First-principles data

Formula  Space group  Case  Theory  Remark  Result
EuGe2-type calcium disilicide (112̄0) surface  -  7.8 Å slab  PBE  -  mean density of states in a window of roughly ±0.2 eV centred on EF 0.376 states/eV per atom
Nb₃V₂N₅ (010) surface  Amm2  14.3 Å slab  PBE  -  mean density of states in a window of roughly ±0.2 eV centred on EF 0.373 states/eV per atom
Pt₂Ge₃ (100) surface  Pnma  8.2 Å slab  PBE  -  mean density of states in a window of roughly ±0.2 eV centred on EF 0.589 states/eV per atom
TiWCP  R3m  -  PBE  -  mean density of states in a window of roughly ±0.2 eV centred on EF 0.523 states/eV per atom; average Fermi velocity 3.918 10⁵ m/s
HfZr₂CN₂ (010) surface  Imm2  9.1 Å slab  PBE  -  mean density of states in a window of roughly ±0.2 eV centred on EF 0.215 states/eV per atom
InSbTe₃  R3m  2D sheet, 3L  PBE+D3(BJ)  doubtful  mean density of states in a window of roughly ±0.2 eV centred on EF 0.154 states/eV per atom
Ni₂GaBi (010) surface  Pmc2₁  12.0 Å slab  RPBE  -  mean density of states in a window of roughly ±0.2 eV centred on EF 0.433 states/eV per atom
LiAg2Cd  Fm-3m  (110) surface, 6.9 Å film  PBEsol  doubtful  mean density of states in a window of roughly ±0.2 eV centred on EF 0.378 states/eV per atom
W2MoGe2Si4  Fmm2  (100) surface, 6.9 Å film  rev-vdW-DF2  -  mean density of states in a window of roughly ±0.2 eV centred on EF 0.665 states/eV per atom
Pt₂SSe₃  Cm  -  revPBE  -  mean density of states in a window of roughly ±0.2 eV centred on EF 0.179 states/eV per atom
IrCoAl₂ (110) surface  Fm3̄m  16.5 Å slab  r²SCAN  -  mean density of states in a window of roughly ±0.2 eV centred on EF 0.340 states/eV per atom
NiAl₂  Immm  -  PBEsol  -  mean density of states in a window of roughly ±0.2 eV centred on EF 0.266 states/eV per atom; average Fermi velocity 7.822 10⁵ m/s
TaCu  P-6m2  -  PBE  -  mean density of states in a window of roughly ±0.2 eV centred on EF 0.636 states/eV per atom; average Fermi velocity 4.649 10⁵ m/s
HfNbAlC (101̄0) surface  P3̄m1  13.9 Å slab  r²SCAN  -  mean density of states in a window of roughly ±0.2 eV centred on EF 0.491 states/eV per atom
Cu₂HfP₂ (0001) surface  P3̄m1  18.2 Å slab  PBEsol  -  mean density of states in a window of roughly ±0.2 eV centred on EF 0.150 states/eV per atom
HfWN₂ (112̄0) surface  P6̄m2  4.4 Å slab  PBEsol  -  mean density of states in a window of roughly ±0.2 eV centred on EF 0.777 states/eV per atom
IrPd3  P21/m  (010) surface, 3.9 Å film  LDA  -  mean density of states in a window of roughly ±0.2 eV centred on EF 1.549 states/eV per atom
AgCuAu₂Sn₂ (100) surface  Immm  4.0 Å slab  PBE  -  mean density of states in a window of roughly ±0.2 eV centred on EF 0.295 states/eV per atom
LaRhSi₃ (100) surface  I4mm  6.4 Å slab  PBE  -  mean density of states in a window of roughly ±0.2 eV centred on EF 0.399 states/eV per atom
Fe₂Pt₃Ni (001) surface  P2/m  13.2 Å slab  RPBE  -  mean density of states in a window of roughly ±0.2 eV centred on EF 1.002 states/eV per atom; degree of spin polarisation around EF -60.19 %; maximum local spin moment 3.107 Bohr magnetons
full-Heusler TiFe₂Sn  -  -  WC  doubtful  mean density of states in a window of roughly ±0.2 eV centred on EF 0.124 states/eV per atom
TiGeSi (010) surface  C2/c  8.4 Å slab  PBEsol  -  mean density of states in a window of roughly ±0.2 eV centred on EF 0.577 states/eV per atom
PtAg₃Cu₄ (112̄0) surface  R3m  4.1 Å slab  r²SCAN  doubtful  mean density of states in a window of roughly ±0.2 eV centred on EF 0.398 states/eV per atom
Ta₂PdS₆  C2/m  2D sheet, 1-layer  PBEsol  -  mean density of states in a window of roughly ±0.2 eV centred on EF 0.161 states/eV per atom
C54 TiSi2  Fddd  (100) surface, 4.8 Å film  PBEsol  -  mean density of states in a window of roughly ±0.2 eV centred on EF 0.626 states/eV per atom
beta-lithium aluminide (110) surface  Fd3̄m  11.2 Å slab  LDA  -  mean density of states in a window of roughly ±0.2 eV centred on EF 0.241 states/eV per atom
Cu2Sb-type manganese aluminum germanide (100) surface  -  5.8 Å slab  LDA  -  mean density of states in a window of roughly ±0.2 eV centred on EF 0.834 states/eV per atom; degree of spin polarisation around EF -26.28 %; maximum local spin moment 2.934 Bohr magnetons
MnSe  P63/mmc  (10-10) surface, 13.1 Å film  PBEsol  not the ground state  mean density of states in a window of roughly ±0.2 eV centred on EF 0.638 states/eV per atom; degree of spin polarisation around EF 10.54 %; maximum local spin moment 3.742 Bohr magnetons
δ-TiH2  Fm-3m  (110) surface, 9.3 Å film  r²SCAN  -  mean density of states in a window of roughly ±0.2 eV centred on EF 0.528 states/eV per atom
Fe₃Ni₂ (001) surface  Immm  19.7 Å slab  LDA  -  mean density of states in a window of roughly ±0.2 eV centred on EF 1.154 states/eV per atom; degree of spin polarisation around EF -19.63 %; maximum local spin moment 2.442 Bohr magnetons
θ-CuGa₂ (001) surface  -  5.8 Å slab  LDA  -  mean density of states in a window of roughly ±0.2 eV centred on EF 0.478 states/eV per atom
ReRu₃  P6₃/mmc  -  PBE  -  mean density of states in a window of roughly ±0.2 eV centred on EF 0.724 states/eV per atom